DFT results

bilayer of H-MoSTe (Te-Mo-S from the bottom) on WSe2 with its upper layer shifted 1/6 of the cell's long diagonal from AbA AcA stacking, sites lettered from the bottom, anions in capitals, strained to a common lattice, AbA BaB is at 1/3; r2SCAN+rVV10 (remark: not checked against measurements); energy relative to AbA BaB stacking: 48.01 meV per unit cell; interlayer spacing between the facing atomic planes: 3.787 Å; electrostatic potential step (vacuum above minus below): -1466.8 mV
a bilayer of WSSe (S-W-Se from the bottom) on WSe2 in AbA AcA stacking, sites lettered from the bottom, anions in capitals, strained to a common lattice; r2SCAN+rVV10 (remark: not checked against measurements); energy relative to AbA BaB stacking: 71.40 meV per unit cell; interlayer spacing between the facing atomic planes: 3.769 Å; electrostatic potential step (vacuum above minus below): 670.4 mV
bilayer of MoSSe (S-Mo-Se from the bottom) on WSe2 midway between AbA BaB and AbA CbC stacking, registry given bottom first, anions in caps, strained to a shared lattice constant a; RPA@PBEsol on r2SCAN+rVV10 geometries (remark: not checked against measurements; sensitive to the layer spacing, which this method didn't relax); energy relative to AbA BaB stacking: 22.31 meV per unit cell